Computed values

[r2SCAN meta-GGA] Sc5Rh4Cu [P4/mmm]: reflectance (450 nm) = 31 %, reflectance (550 nm) = 44 %, reflectance (633 nm) = 59 %, reflectance (650 nm) = 63 %
[r2SCAN meta-GGA] Sn3Ag2Sr3 [Cmcm]: reflectance (450 nm) = 47 %, reflectance (550 nm) = 48 %, reflectance (633 nm) = 48 %, reflectance (650 nm) = 49 %